First-principles data

## hexagonal GaN, F–Sc complex (F_i–Sc_Ga), charge 0, spin 1/2, about Cs symmetry, nucleus: Ga with 4 N at 1.89 to 1.96 Å, 1.89 Å from the atom with the most spin
HSE06 results
remark: this charge is never the stable one; the isotropic part lacks core polarization
⁶⁹Ga principal hyperfine coupling constant (smallest in magnitude): -97.5 MHz
gallium-69 hyperfine parameter along the principal axis of second-strongest coupling: -105 MHz
largest-magnitude principal value of the ⁶⁹Ga hyperfine tensor: -107 MHz